Computed values

r2SCAN run on a-InGaZnO4 at a low density of 5.53 g/cm³, Zn atom (bonded to 4 O at 1.91 to 2.11 Å), no defects, quench #3 (remark: such values missed their lab check; a learned potential made the glass; the sign means little, as η is near 1) finished: zinc-67 quadrupolar coupling C_Q = 22.0 MHz, EFG tensor asymmetry = 0.92
r2SCAN run on In-Zn-O in the amorphous phase (In:Zn at. ratio 1:1), Zn atom (with a share of the trapped electrons; neighbours O at 1.93, 1.94 and 2.04 Å; nearest metal In at 2.82 Å; 1.92 Å from the defect) at an O vacancy (charge 0; the missing O was bonded to 3 In and 1 Zn; nearest metals Zn at 1.9 Å, In at 2.1 Å, In at 2.2 Å, In at 2.7 Å and Zn at 3.3 Å) (remark: such values missed their lab check; a learned potential made the glass; the structure isn't a minimum in HSE06; it may ionize in a larger cell) finished: zinc-67 quadrupolar coupling C_Q = 30.3 MHz, EFG tensor asymmetry = 0.36
LAK on r²SCAN geometries run on amorphous In-Ga-Zn oxide (In:Ga:Zn = 1:1:4), Zn atom (bonded to 4 O; 3.70 Å from the defect) at interstitial H (charge -1; as a hydroxyl; nearest metals Zn at 2.3 Å, In at 2.6 Å, Ga at 2.7 Å, In at 2.8 Å and Ga at 2.8 Å) (remark: such values missed their lab check; a learned potential made the glass; it may ionize in a larger cell; metals trap two of the electrons, and in HSE06 such forms are almost never as stable as charge +1) finished: zinc-67 quadrupolar coupling C_Q = 20.3 MHz
LAK on r²SCAN geometries run on In-Zn-O in the amorphous phase (In:Zn at. ratio 1:3), Zn atom (bonded to 4 O; 3.71 Å from the defect) at interstitial H (charge -1; as a hydroxyl; nearest metals Zn at 2.2 Å, Zn at 2.4 Å, Zn at 2.4 Å, Zn at 2.4 Å and Zn at 2.4 Å) (remark: such values missed their lab check; a learned potential made the glass; it may ionize in a larger cell; metals trap two of the electrons, and in HSE06 such forms are almost never as stable as charge +1) finished: zinc-67 quadrupolar coupling C_Q = 14.1 MHz
HSE06 on r²SCAN geometries run on In-Zn-O in the amorphous phase (In:Zn at. ratio 1:5), Zn atom (bonded to 4 O at 1.87 to 2.08 Å), no defects, quench #1 (remark: such values missed their lab check; a learned potential made the glass) finished: zinc-67 quadrupolar coupling C_Q = 27.3 MHz
HSE06 on r²SCAN geometries run on amorphous In-Ga-Zn oxide (In:Ga:Zn = 1:1:2), Zn atom (bonded to 4 O; 3.53 Å from the defect) at an O vacancy holding one H (charge -1; as H on metal; the missing O was bonded to 2 In and 2 Zn; nearest metals Zn at 1.6 Å, In at 1.9 Å, Zn at 2.3 Å, In at 2.8 Å and Zn at 3.5 Å) (remark: such values missed their lab check; a learned potential made the glass; metals trap two of the electrons, and in HSE06 such forms are almost never as stable as charge +1) finished: zinc-67 quadrupolar coupling C_Q = 27.5 MHz
HSE06 on r²SCAN geometries run on amorphous In-Ga-Zn oxide (In:Ga:Zn = 1:3:6), Zn atom (with a share of the trapped electrons; neighbours O at 1.99, 2.00 and 2.07 Å; nearest metal Zn at 2.50 Å; 1.88 Å from the defect) at an O vacancy (charge 0; the missing O was bonded to 1 Ga and 3 Zn; nearest metals Zn at 1.5 Å, Zn at 1.6 Å, Zn at 1.9 Å, Ga at 2.6 Å and Zn at 3.1 Å) (remark: such values missed their lab check; a learned potential made the glass; includes a lasting rearrangement of the glass) finished: zinc-67 quadrupolar coupling C_Q = -16.8 MHz, EFG tensor asymmetry = 0.74
LAK on r²SCAN geometries run on a-In–Ga–Zn–O with cation ratio In:Ga:Zn = 5:1:6, Zn atom (neighbours O at 1.98, 2.07, 2.08 and 2.15 Å; H at 1.75 Å; nearest metal In at 2.97 Å; 1.75 Å from the defect) at an O vacancy holding two H (charge 0; as two H on metals; the missing O was bonded to 2 In and 1 Ga; nearest metals Ga at 1.8 Å, In at 2.1 Å, Zn at 3.0 Å, In at 3.2 Å and Zn at 3.4 Å) (remark: such values missed their lab check; a learned potential made the glass; includes a lasting rearrangement of the glass) finished: zinc-67 quadrupolar coupling C_Q = -5.5 MHz, EFG tensor asymmetry = 0.77
r2SCAN run on Ga-Zn-O in the amorphous phase (Ga:Zn at. ratio 1:2), Zn atom (bonded to 4 O; to 5 O without the defect; 2.04 Å from the defect) at an O vacancy holding one H (charge -1; as H on metal; the missing O was bonded to 1 Ga and 3 Zn; nearest metals Zn at 1.5 Å, Zn at 1.6 Å, Zn at 1.8 Å, Zn at 2.0 Å and Zn at 3.3 Å) (remark: such values missed their lab check; a learned potential made the glass; metals trap two of the electrons, and in HSE06 such forms are almost never as stable as charge +1) finished: zinc-67 quadrupolar coupling C_Q = 16.0 MHz, EFG tensor asymmetry = 0.62
HSE06 on r²SCAN geometries run on Ga-Zn-O in the amorphous phase (Ga:Zn at. ratio 1:5), Zn atom (bonded to 4 O; 3.77 Å from the defect) (the higher in coupling of 2 such) at an O vacancy (charge 0; the missing O was bonded to 4 Zn; nearest metals Zn at 1.6 Å, Zn at 1.7 Å, Zn at 1.7 Å, Zn at 1.9 Å and Zn at 3.7 Å) (remark: such values missed their lab check; a learned potential made the glass; the sign means little, as η is near 1) finished: zinc-67 quadrupolar coupling C_Q = -26.1 MHz